First-principles data

Task: estimate the r²SCAN+SOC result for a free-standing 2D crystal of Zr₂S₂SeTe (+3% in-plane biaxial strain).
Answer: calculated lowest direct band-gap energy E_dir 0.612 eV

Task: estimate the LDA result for V₂S₂SeTe (space group #156).
Answer: magnetic moment per atom 0.1 μB per atom

Task: estimate the PBE+D3(BJ) result for SbAlSe₂Te (space group #160).
Answer: formation enthalpy -0.4 eV per atom

Q: What does PBE give for WMo₇N₈ (space group #8) (biaxially strained by -1.5% in the (010) plane)?
A: The electronic DOS in a window of about ±0.4 eV centered on the Fermi energy is 0.394 states/eV per atom, the energy relative to the unstrained structure is 10.21 meV/atom and the average in-plane stress (tensile positive) is -10.67 GPa.

Q: What does LDA give for a free-standing 2D crystal of TaWSe₄?
A: The electronic DOS in a window of about ±0.2 eV centered on the Fermi energy is 0.567 states/eV per atom.

Task: estimate the vdW-DF-cx result for ZnS (zinc(II) sulfide) (space group #194).
Answer: total-energy difference E − E_R3m 181.5 meV/atom

Q: What does PBE give for Hf3Cr2In3 (space group P63/mcm)?
A: The magnetic moment per atom is 0.0 μB per atom.

When unstrained ZnSe (F-43m) is measured, the band gap is 2.7 eV (bulk).
Task: estimate the GLLB-SC result for zinc-blende ZnSe (space group #216) (biaxially strained by +2% in the (111) plane).
Answer: calculated lowest direct band-gap energy E_dir 1.805 eV